compound	space group	functional	result
Mg2CuSi2	C2/m	r2SCAN meta-GGA	Drude plasma frequency 4.56 eV; Fermi velocity vF (rms) 7.46 ×10⁵ m/s; ρ0λ product 18.7 ×10⁻¹⁶ Ω m²; minimum plasma energy ħω_p 3.48 eV; largest principal value of ωp 5.43 eV; ρλ product along the best axis 13.9 ×10⁻¹⁶ Ω m²
Pt4Ru	R-3m	r2SCAN meta-GGA	Drude plasma frequency 7.00 eV; Fermi velocity vF (rms) 4.48 ×10⁵ m/s; ρ0λ product 5.35 ×10⁻¹⁶ Ω m²; minimum plasma energy ħω_p 5.48 eV; largest principal value of ωp 7.65 eV; ρλ product along the best axis 4.54 ×10⁻¹⁶ Ω m²
ScAuAl2	Cmcm	r2SCAN meta-GGA	Drude plasma frequency 3.60 eV; Fermi velocity vF (rms) 5.34 ×10⁵ m/s; ρ0λ product 21.8 ×10⁻¹⁶ Ω m²; minimum plasma energy ħω_p 3.35 eV; largest principal value of ωp 3.88 eV; ρλ product along the best axis 18.0 ×10⁻¹⁶ Ω m²
HfPdGa	P63/mmc	r2SCAN meta-GGA	Drude plasma frequency 4.08 eV; Fermi velocity vF (rms) 5.17 ×10⁵ m/s; ρ0λ product 16.5 ×10⁻¹⁶ Ω m²; minimum plasma energy ħω_p 3.74 eV; largest principal value of ωp 4.69 eV; ρλ product along the best axis 11.5 ×10⁻¹⁶ Ω m²
Sc3Ni2Si3	Cmcm	r2SCAN meta-GGA	Drude plasma frequency 2.62 eV; Fermi velocity vF (rms) 3.69 ×10⁵ m/s; ρ0λ product 28.0 ×10⁻¹⁶ Ω m²; minimum plasma energy ħω_p 1.95 eV; largest principal value of ωp 3.00 eV; ρλ product along the best axis 22.8 ×10⁻¹⁶ Ω m²
Ag2Ca2Ge	C2/c	r2SCAN meta-GGA	Drude plasma frequency 2.06 eV; Fermi velocity vF (rms) 4.40 ×10⁵ m/s; ρ0λ product 53.7 ×10⁻¹⁶ Ω m²; minimum plasma energy ħω_p 1.56 eV; largest principal value of ωp 2.43 eV; ρλ product along the best axis 42.5 ×10⁻¹⁶ Ω m²
Au3NaGe	Pa-3	r2SCAN meta-GGA	Drude plasma frequency 0.91 eV; Fermi velocity vF (rms) 2.71 ×10⁵ m/s; ρ0λ product 178 ×10⁻¹⁶ Ω m²
Ga5ZnAg4	C2/m	r2SCAN meta-GGA	Drude plasma frequency 6.71 eV; Fermi velocity vF (rms) 10.4 ×10⁵ m/s; ρ0λ product 11.9 ×10⁻¹⁶ Ω m²; minimum plasma energy ħω_p 5.93 eV; largest principal value of ωp 7.34 eV; ρλ product along the best axis 10.3 ×10⁻¹⁶ Ω m²
Ni9CeSi2	I41/amd	r2SCAN meta-GGA	Drude plasma frequency 2.72 eV; Fermi velocity vF (rms) 2.52 ×10⁵ m/s; ρ0λ product 18.3 ×10⁻¹⁶ Ω m²; minimum plasma energy ħω_p 1.85 eV; largest principal value of ωp 3.91 eV; ρλ product along the best axis 9.96 ×10⁻¹⁶ Ω m²
IrCoLaGe2	I-4m2	r2SCAN meta-GGA	Drude plasma frequency 3.35 eV; Fermi velocity vF (rms) 3.83 ×10⁵ m/s; ρ0λ product 17.6 ×10⁻¹⁶ Ω m²; minimum plasma energy ħω_p 3.11 eV; largest principal value of ωp 3.78 eV; ρλ product along the best axis 14.6 ×10⁻¹⁶ Ω m²
Ga2RuMg6	P-62m	r2SCAN meta-GGA	Drude plasma frequency 4.68 eV; Fermi velocity vF (rms) 7.86 ×10⁵ m/s; ρ0λ product 18.9 ×10⁻¹⁶ Ω m²; minimum plasma energy ħω_p 3.87 eV; largest principal value of ωp 5.98 eV; ρλ product along the best axis 12.6 ×10⁻¹⁶ Ω m²
Cu2Pd3Mg2	C2/m	r2SCAN meta-GGA	Drude plasma frequency 6.28 eV; Fermi velocity vF (rms) 8.07 ×10⁵ m/s; ρ0λ product 10.6 ×10⁻¹⁶ Ω m²; minimum plasma energy ħω_p 6.06 eV; largest principal value of ωp 6.54 eV; ρλ product along the best axis 10.2 ×10⁻¹⁶ Ω m²
Ru4V3Ta	R-3m	r2SCAN meta-GGA	Drude plasma frequency 4.02 eV; Fermi velocity vF (rms) 3.29 ×10⁵ m/s; ρ0λ product 11.5 ×10⁻¹⁶ Ω m²; minimum plasma energy ħω_p 3.34 eV; largest principal value of ωp 4.32 eV; ρλ product along the best axis 9.86 ×10⁻¹⁶ Ω m²
Ca3Ga4Al4	Immm	r2SCAN meta-GGA	Drude plasma frequency 3.19 eV; Fermi velocity vF (rms) 5.60 ×10⁵ m/s; ρ0λ product 29.9 ×10⁻¹⁶ Ω m²; minimum plasma energy ħω_p 2.35 eV; largest principal value of ωp 4.27 eV; ρλ product along the best axis 19.0 ×10⁻¹⁶ Ω m²
PtY4Se3	Cmmm	r2SCAN meta-GGA	Drude plasma frequency 2.65 eV; Fermi velocity vF (rms) 3.63 ×10⁵ m/s; ρ0λ product 27.4 ×10⁻¹⁶ Ω m²; minimum plasma energy ħω_p 2.41 eV; largest principal value of ωp 3.05 eV; ρλ product along the best axis 21.2 ×10⁻¹⁶ Ω m²
Ga2Rh4La3	C2/m	r2SCAN meta-GGA	Drude plasma frequency 3.34 eV; Fermi velocity vF (rms) 4.02 ×10⁵ m/s; ρ0λ product 19.0 ×10⁻¹⁶ Ω m²; minimum plasma energy ħω_p 2.50 eV; largest principal value of ωp 4.20 eV; ρλ product along the best axis 13.5 ×10⁻¹⁶ Ω m²